Simulation summary

Crystal; Symmetry; Method; D(E_F) [per eV per atom]
PtRhS4; C2/m; r2SCAN+rVV10; 0.27